{"formula": "amorphous Al2O3 film on amorphous In3GaZn2O8", "case": "Zn atom (bonded to 4 O at 1.95 to 2.07 Å; 1.3 Å from the defect's centre; 0.7 Å into the amorphous In3GaZn2O8 from the interface) at an In vacancy with added 2 H (charge +1; 1.5 Å into the amorphous In3GaZn2O8 from the interface) in a stack", "xc": "HSE06 hybrid DFT", "remark": "one small model of the interface; includes a wider rearrangement of the stack", "intrinsic-atomic-orbital (IAO) charge of Zn (ground state) [e]": 1.54}
{"formula": "amorphous Al2O3 film on amorphous InGaZnO4", "case": "Zn atom (bonded to 4 O at 1.98 to 2.17 Å and 1 F at 2.19 Å; bonded to the added F; 7.0 Å into the amorphous InGaZnO4 from the other interface) at an O vacancy with added F (charge +1; 6.3 Å into the amorphous InGaZnO4 from the interface) in a stack", "xc": "HSE06 hybrid DFT", "remark": "one small model of the interface", "intrinsic-atomic-orbital (IAO) charge of Zn (ground state) [e]": 1.52}